SnZnBaSi<sub>2</sub> (space group I-4m2) (lattice fixed to that of BaZnAlSi<sub>2</sub>) was studied in HSE, where its calculated band gap equals 0.00 eV. Within rev-vdW-DF2, BiSCl (space group P3m1) (remark: without LO-TO splitting) is found to have a highest zone-center phonon frequency of 260 cm⁻¹. AlB2P3 (space group P3m1) (+1.5% uniaxial strain along [0001]) was studied in GGA-PBEsol, where its energy relative to the unstrained cell equals 2.424 meV/atom and its uniaxial stress, positive in tension equals 3.462 GPa. Cd<sub>2</sub>Li<sub>2</sub>PAs (space group R3m) was studied in GGA-PBEsol, where its bulk modulus equals 56 GPa. Rb3RhH6 (space group Fm-3m) (-2.4% uniaxial strain along [110], other dimensions held) was studied in r²SCAN, where its mean distance to the nearest neighbour equals 2.035 Å, its shortest distance from H to its first shell of neighbours equals 1.660 Å and its longest distance from H to its first shell of neighbours equals 1.664 Å. Within r²SCAN, MgInGaHfO6 (space group R3) is found to have a formation energy of -2.64 eV per atom. Within HSE, MgGaTlSe2Te2 (space group C2) is found to have a calculated smallest direct gap of 1.200 eV. Within r²SCAN, Sr9Te2Se (space group C2/m) (on the lattice of Ba9Te2Se) is found to have a lowest optical phonon at the zone centre (negative if imaginary) of 23.75 cm⁻¹.